{"compound": "decomposition of surface-bound CHCCH to surface-bound CHCC and hydrogen adatom on Mo(111)", "method": "rev-vdW-DF2", "remark": "this method missed its lab check", "activation energy (E_a) relative to the adsorbed reactant state [eV]": 0.67}
{"compound": "Ru(OH)(a) → Ru(a) + OH(a) on the (0001) face of ruthenium", "method": "RPBE//rev-vdW-DF2", "activation energy (E_a) relative to the adsorbed reactant state [eV]": 1.02}
{"compound": "the reaction NH3* → NH2* + H* on Ir(211)", "method": "r2SCAN+rVV10//rev-vdW-DF2", "remark": "the same calculation in rev-vdW-DF2 missed its lab check", "activation energy (E_a) relative to the adsorbed reactant state [eV]": 0.90, "E_a,app (from the gas-phase reactant) [eV]": -0.73}
{"compound": "the reaction CHCHCO* → C2H2* + CO* on Rh(211)", "method": "r2SCAN+rVV10//rev-vdW-DF2", "remark": "the same calculation in rev-vdW-DF2 missed its lab check; the slab's lower magnetic state isn't used", "activation energy (E_a) relative to the adsorbed reactant state [eV]": 0.43}
{"compound": "the reaction TaCp(NH)(CO)* → TaCp(CO)* + NH* on N-terminated ε-TaN(10-11)", "method": "r2SCAN+rVV10//rev-vdW-DF2", "remark": "the same calculation in rev-vdW-DF2 missed its lab check; the saddle has no imaginary mode on a rigid slab; the barrier may be too low, as DFT didn't follow the whole path", "activation energy (E_a) relative to the adsorbed reactant state [eV]": 0.45}